DFT results

crystal; system; functional; result
solid Ga(C17H30N3)(Me)2 (C17H30N3 has SMILES C1CCC(N=C([N-]C2CCCCC2)N2CCCC2)CC1); molecular crystal, space group Pbcn, 4 formula units per primitive cell, hypothetical packing copied from the Al analogue; rev-vdW-DF2; "mean Ga-N bond length 2.030 Å; mean Ga-C bond length 1.989 Å; smallest intermolecular H–H separation 1.96 Å; shortest intermolecular N···H distance 2.67 Å; shortest intermolecular C···H distance 2.83 Å; shortest intermolecular Ga···C distance 4.29 Å"
solid Ga(C5H13N3)H3 (C5H13N3 has SMILES CN(C)C(=N)N(C)C); molecular crystal, space group P21/c, Z = 4 in the primitive cell; rev-vdW-DF2; "mean Ga-N bond length 2.002 Å; smallest intermolecular H–H separation 1.84 Å; shortest intermolecular C···H distance 2.86 Å; smallest intermolecular C–C separation 3.47 Å; shortest intermolecular Ga···C distance 3.82 Å"
solid Ga2(hmds)2(C7H17N2)2H2 (C7H17N2 has SMILES CN(C)CC(C)(C)C[NH-]); molecular crystal, space group P21/c, Z = 2 in the primitive cell; rev-vdW-DF2; "mean Ga-N bond length 1.979 Å; smallest intermolecular H–H separation 2.17 Å; shortest intermolecular C···H distance 2.88 Å; smallest intermolecular C–C separation 3.53 Å"
solid Ga2(tBu-dad)2H2; disordered molecular crystal modeled as ordered, space group P21/c, 2 formula units in the primitive cell; rev-vdW-DF2; "mean Ga-N bond length 1.997 Å; smallest intermolecular H–H separation 2.21 Å; shortest intermolecular C···H distance 2.88 Å; smallest intermolecular C–C separation 3.70 Å"